Simulation summary

Within LAK on r2SCAN geometries, SnO2 (P42/mnm) at a substitutional Ta doping level of 5.7×10²⁰/cm³ (2.08% of Sn positions) (without spin-orbit coupling, periodic arrangement of neutral dopant atoms, undoped bulk r2SCAN cell dimensions) (remark: the same calculation in HSE06 missed its lab check) is found to have a rigid-band optical mass m*_opt along c of the undoped crystal at matched electron density of 0.309 m₀ and a Drude effective mass transverse to the c axis of the dopant-free host with the same number of electrons in rigid bands of 0.376 m₀. Within LAK on r2SCAN geometries, 4H-SiC (space group P6₃mc) in which As replaces 6.25% of the Si atoms (3.0×10²¹ cm⁻³) (uncharged dopants in a regular array, each on a quasi-cubic site next to 4 carbon atoms, r2SCAN lattice as before doping, 3m symmetry at the dopant, SOC ignored) (remark: the same calculation in HSE06 missed its lab check; another form is close in energy, and other methods may prefer it) is found to have a rigid-band optical mass m*_opt along c of the undoped crystal at matched electron density of 1.39 m₀ and a Drude effective mass transverse to the c axis of the dopant-free host with the same number of electrons in rigid bands of 0.398 m₀. Zn-site-doped ZnO (P63mc, [B]/([B]+[Zn]) = 2.78%, N_B = 1.2×10²¹ cm⁻³) (without spin-orbit coupling, periodic arrangement of neutral dopant atoms, undoped bulk r2SCAN cell dimensions) was studied in LAK on r2SCAN geometries (remark: the same calculation in HSE06 missed its lab check), where its rigid-band optical mass m*_opt along c of the undoped crystal at matched electron density equals 0.458 m₀ and its Drude effective mass transverse to the c axis of the dopant-free host with the same number of electrons in rigid bands equals 0.475 m₀. tetragonal SnO2 (P42/mnm) with 4.17% of the Sn atoms replaced by As (1.1×10²¹ cm⁻³) (without spin-orbit coupling, periodic arrangement of neutral dopant atoms, undoped bulk r2SCAN cell dimensions) was studied in HSE06 on r2SCAN geometries (remark: this method missed its lab check), where its rigid-band optical mass m*_opt along c of the undoped crystal at matched electron density equals 0.338 m₀ and its Drude effective mass transverse to the c axis of the dopant-free host with the same number of electrons in rigid bands equals 0.416 m₀. 2H-MoSe2:As (P63/mmc, [As] = 6.7×10²⁰ cm⁻³, 2.08% of Se sites) (bulk layered compound, periodic impurities in the neutral charge state, lattice vectors from r2SCAN+rVV10 before doping, SOC off) was studied in TASK on r2SCAN+rVV10 geometries (remark: the same calculation in HSE06 missed its lab check), where its m_opt,c of the pristine host under rigid-band hole doping to the same carrier concentration equals 1.22 m₀ and its optical effective mass perpendicular to the c axis of the undoped host in the rigid-band approximation at the same hole concentration equals 0.854 m₀. ZnO (P63mc) with Ge on 2.78% of the Zn sites (1.2×10²¹ cm⁻³) (periodic array of neutral dopants, at the undoped r2SCAN lattice, no spin-orbit coupling) was studied in LAK on r2SCAN geometries (remark: the same calculation in HSE06 missed its lab check), where its rigid-band optical mass m*_opt along c of the undoped crystal at matched electron density equals 0.549 m₀ and its Drude effective mass transverse to the c axis of the dopant-free host with the same number of electrons in rigid bands equals 0.567 m₀. Si-substituted ZnO (P63mc, Zn-site dopant fraction 2.08%, dopant density 8.8×10²⁰ cm⁻³) (without spin-orbit coupling, periodic arrangement of neutral dopant atoms, undoped bulk r2SCAN cell dimensions) was studied in LAK on r2SCAN geometries (remark: the same calculation in HSE06 missed its lab check), where its rigid-band optical mass m*_opt along c of the undoped crystal at matched electron density equals 0.508 m₀ and its Drude effective mass transverse to the c axis of the dopant-free host with the same number of electrons in rigid bands equals 0.526 m₀. Within HSE06 on r2SCAN geometries, Zr-doped InGaZnO4 (R3m, 25% of In sites substituted, 3.1×10²¹ cm⁻³) (periodically doped crystal, Ga and Zn segregated by layer, neutral dopants, cell held at the pristine r2SCAN size and shape, no spin-orbit interaction) (remark: this method missed its lab check) is found to have a rigid-band optical mass m*_opt along c of the undoped crystal at matched electron density of 1.05 m₀ and a Drude effective mass transverse to the c axis of the dopant-free host with the same number of electrons in rigid bands of 0.532 m₀.